Computed values

| compound | space group | case | functional | remark | result |
|---|---|---|---|---|---|
| cubic yttrium hexaboride | Pm$\bar{3}$m, no. 221 | Sc on the Y site (ScY), 1 in 4 | DFT (r2SCAN) | doubtful: it includes the strain energy of another functional's geometry | ΔE$_{sub}$ 1.2 eV |
| triclinic Hf$_{3}$MoC$_{4}$ | P$\bar{1}$, no. 2 | N on the C site (NC) (next to 5 Hf and 1 Mo), 1 in 16 | DFT (r2SCAN) | - | electronic density of states near the Fermi level (within about 0.4 eV) 0.309 states/eV per atom |
| monoclinic ordered W$_{0.2}$Mo$_{0.8}$Se$_{2}$ | Cm, no. 8 | freestanding sheet, 2 layers | HSE06+D3(BJ) | - | electron band mass 0.44 mₑ |
| trigonal Ga$_{2}$Al$_{4}$AsSb$_{5}$ | P3m1, no. 156 | neutral Ga-on-Al antisite defect (GaAl) (site 3 of 4), 36-atom cell | DFT (r2SCAN) | - | mean outward displacement of first-shell atoms from the defect site 0.007 Å; largest displacement magnitude among host-lattice atoms 0.014 Å |
| InGa4Al3N8 | P3m1 | neutral N vacancy (site 8 of 8), 48-atom cell, from the pure elements | hybrid DFT (HSE06) | doubtful: it includes the strain energy of another functional's geometry | energy of formation 5.4 eV |
| Sc3TaNb2C6 | C2/m | - | rev-vdW-DF2 | - | electronic density of states near the Fermi level (within about 0.4 eV) 0.169 states/eV per atom |
| La2PbI2 | P-3m1 | sheet, 1 layer | r²SCAN+rVV10 | - | valence band maximum below the vacuum level 4.5 eV |
| trigonal HfPt$_{4}$S$_{2}$Se$_{8}$ | P$\bar{3}$m1, no. 164 | neutral Li at an interstitial site (Li$_\text{i}$), 45-atom cell, from the pure elements | r²SCAN+D3(BJ) | - | energy of formation -1.6 eV |
| monoclinic Ca$_{2}$CrNbO$_{6}$ | P2$_{1}$/c, no. 14 | - | DFT-PBEsol | not the ground state | G$_{H}$ 98.37 GPa; VRH Young's modulus 250.0 GPa; largest single-site spin moment (m$_{max}$) 2.376 μB; Poisson's ratio ν$_{H}$ in the Hill approximation 0.271; polycrystalline longitudinal sound velocity 8.130 km s⁻¹; aggregate shear-wave velocity V$_{S}$ 4.559 km s⁻¹ |
| MgSnAt$_{4}$ | - | freestanding sheet | hybrid DFT (HSE06) | - | valence band maximum below the vacuum level 5.7 eV |
| Mn2Pd4InSn | R-3m | neutral Sn-on-Mn antisite, 32-atom cell | DFT-PBEsol | - | electronic density of states near the Fermi level (within about 0.4 eV) 0.447 states/eV per atom; spin polarisation in the vicinity of the Fermi level -24.69 %; total spin moment per cell 29.17 μB; largest single-site spin moment (m$_{max}$) 3.950 μB |
| hexagonal AlZnLa3S7 | P63, No. 173 | Lu-on-La substitution (Lu_La), 1 in 12 | HISS+SOC | doubtful: the cell isn't fully relaxed | calculated largest gap near E$_{F}$ 3.729 eV; calculated HOMO-LUMO energy gap ΔE$_{HL}$ 3.729 eV |
| cubic Hf$_{2}$RuRh | Fm$\bar{3}$m, no. 225 | - | DFT-PBEsol | - | electronic density of states near the Fermi level (within about 0.4 eV) 0.730 states/eV per atom |
| orthorhombic BaLaAuTe$_{3}$ | Cmcm, no. 63 | neutral La-on-Au antisite defect (LaAu), 36-atom cell, from the pure elements | DFT-PBEsol | - | energy of formation 0.3 eV |
| hexagonal Ni$_{6}$AuIn$_{4}$Bi | P$\bar{6}$m2, no. 187 | Cd on the In site (CdIn) (site 2 of 3), 1 in 12 | DFT (r2SCAN) | - | ΔE$_{sub}$ 0.7 eV |
| 6R-tantalum diselenide | R3m, no. 160 | Cu on the Ta site (CuTa) (site 1 of 2), 1 in 8 | r²SCAN+D3(BJ) | doubtful: the cells may differ in a second way, such as a distortion that only some of them made, so their differences needn't come from the stated change | electronic density of states near the Fermi level (within about 0.4 eV) 0.506 states/eV per atom |
| tetragonal tantalum phosphide | I4$_{1}$md, no. 109 | As on the P site (AsP), 1 in 18 | r²SCAN+rVV10 | doubtful: it includes the strain energy of another functional's geometry | ΔE$_{sub}$ 0.9 eV |
| stetindite (cerium(IV) silicate) | - | (1 1 0) surface, 9.9 Å film | DFT-PBEsol | - | valence band maximum below the vacuum level 7.4 eV |
| trigonal BaGeOsO$_{6}$ | P312, no. 149 | neutral Cu at an interstitial site (Cu$_\text{i}$), 27-atom cell | r²SCAN+D3(BJ) | doubtful: differences from other cells or methods may come from unequal k-meshes, smearings or other settings | largest single-site spin moment (m$_{max}$) 0.826 μB |
| 1T-vanadium disulfide | - | Sb on the vanadium site (Sb$_\text{V}$), 1 in 9 | HSE06+D3(BJ) | doubtful: it includes the strain energy of another functional's geometry | ΔE$_{sub}$ 2.5 eV |
| monoclinic CaYO$_{2}$Cl | C2/m, no. 12 | Br on the Cl site (BrCl), 1 in 6 | r²SCAN+D3(BJ)-ATM | doubtful: it includes the strain energy of another functional's geometry | ΔE$_{sub}$ 0.4 eV |
| orthorhombic ordered ScSe$_{0.8}$S$_{0.2}$ | Immm, no. 71 | (0 1 0) surface, 8.0 Å film | PET-MAD-S 1.6 (machine-learned potential) | - | E$_{surf}$ 0.4 J/m^2 |
| tetragonal ordered HgSe$_{0.5}$Te$_{0.5}$ | I$\bar{4}$2d, no. 122 | (1 1 0) surface, 6.7 Å film | DFT (LDA) | doubtful: it includes the strain energy of another functional's geometry | E$_{surf}$ 0.3 J/m^2 |
| rhombohedral RuCo$_{2}$CuAl$_{4}$ | R$\bar{3}$m, no. 166 | - | DFT (r2SCAN) | - | electronic density of states near the Fermi level (within about 0.4 eV) 0.544 states/eV per atom |